DFT results

crystal & space group & system & functional & remark & result \\
\hline
Hf2VS4Te2 & C2/m & - & r2SCAN+D3(BJ) & - & degree of spin polarisation around E$_{F}$ 61.67 %; largest on-site spin moment 1.571 μ_B \\
Fe$_{4}$NiPd$_{4}$(001) surface & I4/mmm & 7.2 Å film & r2SCAN+rVV10 & doubtful & degree of spin polarisation around E$_{F}$ -77.50 % \\
NiAl2O4 & Fd-3m & - & r²SCAN & doubtful: the run may have ended in a false, metastable or unconverged electronic or spin state & degree of spin polarisation around E$_{F}$ -100 % \\
Ni$_{2}$PdPt(11-20) surface & R3m & 8.0 Å film & r²SCAN & - & degree of spin polarisation around E$_{F}$ -65.16 %; largest on-site spin moment 1.191 μ_B \\
α-ferrous molybdate & - & neutral oxygen vacancy defect (site 4 of 5), 24-atom cell & r²SCAN & doubtful & degree of spin polarisation around E$_{F}$ -98.21 %; cell spin magnetic moment 14 μ_B; largest on-site spin moment 3.610 μ_B \\
Ag & Fm-3m & Fe substituting for Ag, 1 in 27 & GGA-PBEsol & - & degree of spin polarisation around E$_{F}$ -28.13 % \\
Ag$_{8}$Cr & I4/mmm & neutral silver vacancy defect (next to 10 Ag and 2 Cr), 27-atom cell & r²SCAN & doubtful & degree of spin polarisation around E$_{F}$ -9.68 % \\
C$_{6}$NbTa$_{3}$V$_{2}$ & P3m1 & manganese dopant on a vanadium site (site 2 of 2), 1 in 8 & GGA-PBEsol & - & degree of spin polarisation around E$_{F}$ 3.88 %; cell spin magnetic moment 2.07 μ_B; largest on-site spin moment 1.852 μ_B \\
CLaSi$_{2}$V$_{2}$ & P4/mmm & neutral vanadium vacancy defect, 24-atom cell & MS1 & - & degree of spin polarisation around E$_{F}$ 6.16 %; cell spin magnetic moment 5.262 μ_B; largest on-site spin moment 0.844 μ_B \\
MoS$_{8}$TaV$_{2}$ & Imm2 & - & DFT-LDA & - & degree of spin polarisation around E$_{F}$ -7.97 %; largest on-site spin moment 0.662 μ_B \\
Ni$_{3}$Rh(111) surface & Pm-3m & 8.2 Å film & r²SCAN & - & degree of spin polarisation around E$_{F}$ -78.44 %; largest on-site spin moment 0.946 μ_B \\
Ta2NbO6 & P42/mnm & Fe substituting for Nb, 1 in 4 & HSE & - & degree of spin polarisation around E$_{F}$ -10.17 %; cell spin magnetic moment 3 μ_B; largest on-site spin moment 3.643 μ_B \\
EuHgPb(10-10) surface & P6$_{3}$mc & 4.3 Å film & HSE & - & degree of spin polarisation around E$_{F}$ 21.36 %; largest on-site spin moment 7.058 μ_B \\
L21 AlCo$_{2}$Mn & - & zirconium dopant on a cobalt site, 1 in 16 & GGA-PBEsol & - & degree of spin polarisation around E$_{F}$ 48.64 %; cell spin magnetic moment 33.16 μ_B; largest on-site spin moment 2.652 μ_B \\
K$_{2}$Li$_{3}$NaNi$_{2}$O$_{4}$ & C222 & - & r²SCAN & - & degree of spin polarisation around E$_{F}$ -100 %; largest on-site spin moment 0.774 μ_B \\
6H-BaRuO3 & P63/mmc & Mn substituting for Ru (site 2 of 2), 1 in 6 & r2SCAN+rVV10 & doubtful: the run may have ended in a false, metastable or unconverged electronic or spin state & degree of spin polarisation around E$_{F}$ -31.55 %; cell spin magnetic moment 1.021 μ_B \\
Ru2PtNiAl4 & P4mm & Mn substituting for Ru (14-fold site), 1 in 8 & GGA-PBEsol & - & degree of spin polarisation around E$_{F}$ -9.06 %; largest on-site spin moment 2.760 μ_B \\
CoGaGe(100) surface & P4/nmm & 5.9 Å film & GGA-PBEsol & doubtful & degree of spin polarisation around E$_{F}$ -12.97 % \\
CoFe$_{3}$P$_{4}$ & Pm & nickel dopant on a cobalt site, 1 in 4 & r²SCAN & doubtful: the average over energy may be far from the value at the Fermi level itself, and can even change the other way & degree of spin polarisation around E$_{F}$ 20.54 % \\
Mn$_{3}$Sn$_{2}$(10-11) surface & R-3m & 8.9 Å film & GGA-PBEsol & not the ground state; doubtful: the cells may be in different spin or electronic states, so their differences needn't come from the stated change & degree of spin polarisation around E$_{F}$ 27.08 %; largest on-site spin moment 2.021 μ_B \\
CuGeSr & P-6m2 & iron dopant on a copper site, 1 in 8 & r2SCAN+rVV10 & - & degree of spin polarisation around E$_{F}$ 6.47 %; cell spin magnetic moment 2.684 μ_B; largest on-site spin moment 2.844 μ_B \\
MnAuZn6 & P4/mmm & - & SOGGA & doubtful & degree of spin polarisation around E$_{F}$ -25.37 % \\
Ni3In & P63/mmc & Y substituting for In, 1 in 6 & r²SCAN & doubtful: the average over energy may be far from the value at the Fermi level itself, and can even change the other way & degree of spin polarisation around E$_{F}$ -38.29 % \\
GeNi$_{5}$S$_{2}$ & I4/mmm & neutral antisite nickel on the germanium sublattice, 32-atom cell & r2SCAN+rVV10 & - & degree of spin polarisation around E$_{F}$ -8.69 %; largest on-site spin moment 1.109 μ_B \\
Sr5Ir3O12 & P-62m & Ru substituting for Ir, 1 in 6 & r2SCAN+D3(BJ) & - & degree of spin polarisation around E$_{F}$ -7.71 %; cell spin magnetic moment 0.430 μ_B; largest on-site spin moment 1.198 μ_B \\
FeMnNi$_{4}$Pd$_{2}$ & P4/mmm & under +0.5% of biaxial strain in the (001) plane & DFT-LDA & doubtful: the average over energy may be far from the value at the Fermi level itself, and can even change the other way & degree of spin polarisation around E$_{F}$ -17.13 % \\
Br$_{2}$Ce$_{2}$Ge & P-3m1 & - & rev-vdW-DF2 & - & degree of spin polarisation around E$_{F}$ 75.53 %; largest on-site spin moment 0.821 μ_B \\
FeGa$_{2}$MnRu$_{4}$ & P4/mmm & - & r2SCAN+rVV10 & doubtful: the average over energy may be far from the value at the Fermi level itself, and can even change the other way & degree of spin polarisation around E$_{F}$ 61.93 % \\
Al$_{2}$CoHf & P4/mmm & neutral boron interstitial, 32-atom cell & HSE & doubtful & degree of spin polarisation around E$_{F}$ -12.53 %; cell spin magnetic moment 6.241 μ_B \\
CoNi$_{2}$Zn(100) surface & I4/mmm & 7.1 Å film & SOGGA & doubtful & degree of spin polarisation around E$_{F}$ -77.84 % \\
Mg2TiAu3 & P4/mmm & (110) surface, 6.7 Å film & r²SCAN & doubtful & degree of spin polarisation around E$_{F}$ 14.29 % \\
SnTi$_{2}$ & P6$_{3}$/mmc & erbium dopant on a tin site, 16.7% Er & r²SCAN & - & degree of spin polarisation around E$_{F}$ -4.01 %; cell spin magnetic moment 1.277 μ_B; largest on-site spin moment 2.992 μ_B \\